First-principles data

GFN1-xTB (tight binding) gives SnGe$_{6}$Si in #8 a D(E) averaged from about 0.2 eV below to about 0.2 eV above E$_{F}$ of 0.060 states/eV per atom.
optB88-vdW predicts that monoclinic WP$_{2}$ (+3% uniaxial strain along [001]) has a D(E) averaged from about 0.2 eV below to about 0.2 eV above E$_{F}$ of 0.232 states/eV per atom.
AM05 predicts that MoSiC2 in P63mc (+1% biaxial strain in the (10-10) plane) has a D(E) averaged from about 0.2 eV below to about 0.2 eV above E$_{F}$ of 0.357 states/eV per atom.
RPBE gives RuNiTi2 in P4/mmm a D(E) averaged from about 0.2 eV below to about 0.2 eV above E$_{F}$ of 1.056 states/eV per atom and a Fermi velocity averaged over the Fermi surface of 2.808 10⁵ m/s.
DFT-r2SCAN predicts that a sheet of FeBr2 has a D(E) averaged from about 0.2 eV below to about 0.2 eV above E$_{F}$ of 0.763 states/eV per atom, a spin polarization around the Fermi energy of -100 % and a largest atomic spin magnetic moment of 3.566 Bohr magnetons.
DFT-r2SCAN predicts that theta-TaN in #187 has a D(E) averaged from about 0.2 eV below to about 0.2 eV above E$_{F}$ of 0.027 states/eV per atom.
DFT-PBE predicts that barium strontium ruthenium oxide (BaSrRu$_{2}$O$_{6}$) in #38 (+2.4% uniaxial strain along [100]) has a D(E) averaged from about 0.2 eV below to about 0.2 eV above E$_{F}$ of 0.656 states/eV per atom.
DFT-PBEsol predicts that iron zinc nickel germanide (FeZn$_{3}$Ni$_{3}$Ge) in #99 has a D(E) averaged from about 0.2 eV below to about 0.2 eV above E$_{F}$ of 0.688 states/eV per atom, a spin polarization around the Fermi energy of -30.35 % and a largest atomic spin magnetic moment of 2.399 Bohr magnetons.
DFT-PBE predicts that double perovskite IrCaBa$_{2}$O$_{6}$ (+2.4% uniaxial strain along [001], other dimensions held) (remark: not the ground state; doubtful) has a D(E) averaged from about 0.2 eV below to about 0.2 eV above E$_{F}$ of 0.167 states/eV per atom and a spin polarization around the Fermi energy of 23.50 %.
SCAN predicts that the Ru-Ni compound RuNi in #166 (-0.8% biaxial strain in the (0001) plane) has a D(E) averaged from about 0.2 eV below to about 0.2 eV above E$_{F}$ of 1.051 states/eV per atom and a Fermi velocity averaged over the Fermi surface of 4.407 10⁵ m/s.
DFT-PBEsol predicts that rutile VO$_{2}$ (remark: doubtful) has a D(E) averaged from about 0.2 eV below to about 0.2 eV above E$_{F}$ of 0.808 states/eV per atom.
DFT-PBEsol gives Ge$_{3}$Sn in #225 a D(E) averaged from about 0.2 eV below to about 0.2 eV above E$_{F}$ of 0.586 states/eV per atom and a Fermi velocity averaged over the Fermi surface of 10.99 10⁵ m/s.
DFT-PBEsol predicts that SnPF in #187 has a D(E) averaged from about 0.2 eV below to about 0.2 eV above E$_{F}$ of 0.321 states/eV per atom and a Fermi velocity averaged over the Fermi surface of 7.866 10⁵ m/s.
DFT (LDA) predicts that bcc Ru has a D(E) averaged from about 0.2 eV below to about 0.2 eV above E$_{F}$ of 1.831 states/eV per atom and a Fermi velocity averaged over the Fermi surface of 3.899 10⁵ m/s.
rVV10 gives Pb2TiNbO6 in P4/mmm a D(E) averaged from about 0.2 eV below to about 0.2 eV above E$_{F}$ of 0.259 states/eV per atom and a largest atomic spin magnetic moment of 0.052 Bohr magnetons.
DFT-PBE gives the Ta-Nb-Ni-Al compound TaNbNi$_{2}$Al$_{4}$ in #8 (+2.25% biaxial strain in the (001) plane) a D(E) averaged from about 0.2 eV below to about 0.2 eV above E$_{F}$ of 0.782 states/eV per atom.
DFT-r2SCAN predicts that lanthanum iron silicide (LaFeSi) in #129 (-3% uniaxial strain along [001]) has a D(E) averaged from about 0.2 eV below to about 0.2 eV above E$_{F}$ of 0.894 states/eV per atom, an E$_{strained}$ − E$_{unstrained}$ of 2.538 meV atom⁻¹ and a uniaxial stress (+ tensile, − compressive) of -1.351 GPa.
DFT-PBEsol gives zirconium tantalum tungsten carbide (ZrTa$_{3}$WC$_{5}$) in #8 a D(E) averaged from about 0.2 eV below to about 0.2 eV above E$_{F}$ of 0.326 states/eV per atom.
DFT-r2SCAN gives copper cadmium tin oxide (Cu$_{2}$CdSnO$_{4}$) in #164 (-3% uniaxial strain along [1-100]) a D(E) averaged from about 0.2 eV below to about 0.2 eV above E$_{F}$ of 0.544 states/eV per atom and a largest atomic spin magnetic moment of 0.000 Bohr magnetons.
DFT (LDA) predicts that silver indium selenide (AgInSe$_{2}$) in #123 has a D(E) averaged from about 0.2 eV below to about 0.2 eV above E$_{F}$ of 0.369 states/eV per atom.
DFT-r2SCAN gives rutile NbO$_{2}$ a D(E) averaged from about 0.2 eV below to about 0.2 eV above E$_{F}$ of 0.456 states/eV per atom.
optB88-vdW gives Lu in #194 (+2% biaxial strain in the (0001) plane) a D(E) averaged from about 0.2 eV below to about 0.2 eV above E$_{F}$ of 1.608 states/eV per atom, a Fermi velocity averaged over the Fermi surface of 3.299 10⁵ m/s, an E$_{strained}$ − E$_{unstrained}$ of 7.845 meV atom⁻¹ and a half-trace of the in-plane stress tensor (compression negative) of 2.189 GPa.
DFT-PBE gives B2 ScRu a D(E) averaged from about 0.2 eV below to about 0.2 eV above E$_{F}$ of 0.938 states/eV per atom, a Fermi velocity averaged over the Fermi surface of 5.149 10⁵ m/s, a polarization-averaged intraband plasma energy of 7.323 eV and a ρ$_{0λ}$ averaged over transport directions of 6.407 10⁻¹⁶ Ω m².
WC predicts that In3Sb in Pmm2 has a D(E) averaged from about 0.2 eV below to about 0.2 eV above E$_{F}$ of 0.502 states/eV per atom and a Fermi velocity averaged over the Fermi surface of 8.247 10⁵ m/s.
DFT-r2SCAN gives strontium titanium niobium oxide (Sr$_{2}$TiNbO$_{6}$) in #123 a D(E) averaged from about 0.2 eV below to about 0.2 eV above E$_{F}$ of 0.219 states/eV per atom.
DFT (LDA) predicts that the Ni-Cu-Al compound Ni$_{2}$Cu$_{3}$Al$_{5}$ in #123 (+4.5% shear strain between [001] and [100]) has a D(E) averaged from about 0.2 eV below to about 0.2 eV above E$_{F}$ of 0.212 states/eV per atom, an E$_{strained}$ − E$_{unstrained}$ of 9.117 meV atom⁻¹ and a shear stress component of 5.427 GPa.
DFT-r2SCAN gives Ni2InSb in Pmn21 a D(E) averaged from about 0.2 eV below to about 0.2 eV above E$_{F}$ of 0.357 states/eV per atom.
DFT-PBEsol gives Fe3GaN in Pm-3m a D(E) averaged from about 0.2 eV below to about 0.2 eV above E$_{F}$ of 1.070 states/eV per atom, a polarization-averaged intraband plasma energy of 3.751 eV and a ρ$_{0λ}$ averaged over transport directions of 9.365 10⁻¹⁶ Ω m².
DFT-r2SCAN predicts that GeSb$_{2}$Se$_{4}$ in #166 (+1.5% biaxial strain in the (0001) plane) has a D(E) averaged from about 0.2 eV below to about 0.2 eV above E$_{F}$ of 0.302 states/eV per atom.
DFT (LDA) predicts that Ba2TiMoO6 in I4/mmm (lattice fixed to that of Sr2TiMoO6) has a D(E) averaged from about 0.2 eV below to about 0.2 eV above E$_{F}$ of 0.283 states/eV per atom.
DFT-PBE predicts that SnSc$_{6}$B$_{2}$Sb in #123 has a D(E) averaged from about 0.2 eV below to about 0.2 eV above E$_{F}$ of 0.355 states/eV per atom.
SCAN predicts that BaCaFe2O6 in P4/mmm (spins ferromagnetic) (remark: doubtful) has a D(E) averaged from about 0.2 eV below to about 0.2 eV above E$_{F}$ of 0.172 states/eV per atom and a spin polarization around the Fermi energy of 5.15 %.